Computed values

PET-MAD-S 1.6 (machine-learned potential) run on tetragonal AgMgAs (#129) finished: single-crystal elastic constant C44 = 27.54 GPa, Voigt-Reuss-Hill Poisson ratio ν_VRH = 0.323, longitudinal wave velocity of the polycrystalline aggregate = 4.253 km/s, aggregate shear-wave velocity V_S = 2.174 km/s, Debye temperature Θ_D from the average sound velocity = 272.1 K
DFT-PBEsol run on orthorhombic HgAg2GeSe2Te2 (#42) finished: bulk modulus B_0 = 50 GPa
DFT-r2SCAN run on hexagonal RuSc6P2 (#189) finished: unit-cell edge length a = 7.194 Å, unit-cell parameter c = 3.863 Å, mass density = 4.151 g/cc, average nearest-neighbor distance = 2.754 Å
SevenNet-l3i5+D3(BJ) (machine-learned potential) run on tetragonal TlAgCs2Cl2F4 (#139) finished: E_f = -1.87 eV/atom
SevenNet-l3i5+D3(BJ) (machine-learned potential) run on trigonal ZnScRbCl6 (#149) finished: cell volume per atom = 28.5 Å³ per atom
optB88-vdW run on NbAsS (Immm) finished: calculated E_gap = 0.00 eV
DFT-PBEsol run on AlBNP (Pmm2), -1% biaxial strain in the (010) plane finished: cell volume per atom = 11.0 Å³ per atom
DFT-r2SCAN run on rhombohedral SnSc2Sb (#166) (remark: without LO-TO splitting) finished: highest optical phonon frequency at Γ = 237 cm-1